First-principles data

Compound & Space group & Functional & Result \\
\hline
GaAu$_2$LaSi & P4/nmm & r2SCAN & volume 20 Å³ per atom \\
ZrYAs$_2$ & P4/mmm & r2SCAN & reflectance (450 nm) 37 %; reflectance (550 nm) 34 %; reflectance (633 nm) 33 %; reflectance (650 nm) 33 % \\